Computed values

formula, space group, system, functional, magnetization M [μ_B/atom]
Ti2Co3Ni2Al3, P4mm, +1.5% uniaxial strain along [100], r²SCAN, 0.32
Co3Ni3Sn2, "R3m, No. 160", -, GGA-PBEsol, 0.49
Co2Pt2PdNi, "P4mm, No. 99", -, PBEsol+SOC, 0.89
In2PbFeCl6, "R-3, No. 148", -0.8% axial strain in the [11-20] direction, PBEsol+SOC, 0.40
Hf3Ta2CrN6, "P3m1, No. 156", -, sX-LDA, 0.22
VS, "P6_3mc, No. 186", ↑↓↑↓ spin order, SOGGA, 0.00
Sr3Fe3Si2NbO14, "P321, No. 150", moments aligned ↑↑↓, GGA-PBEsol, 0.22
Nd2Zr2O7, "C2/m, No. 12", in the Gd2Zr2O7 lattice, HLE16, 0.55
FeCoPt, P63/mmc, at 1.5 GPa, GGA-PBEsol, 1.62
Ba2RuPbS6, "P4/mmm, No. 123", at 1 GPa, HSE06, 0.31
TiZrVTe6, Cm, -, MS-PBEl, 0.20
Cr3Ge, "Fm-3m, No. 225", -1% equibiaxial strain in (111), TASK, 0.60
KMnCl3, "Pm-3m, No. 221", -, SCAN+rVV10, 0.00
TaCo2Ni, "I-4m2, No. 119", +1.5% [100]/[001] shear strain, HISS, 0.68
VHf2SeS5, "Cm, No. 8", -, r²SCAN+rVV10, 0.11
Ni5Cu, "P4/mmm, No. 123", -, SCAN, 0.58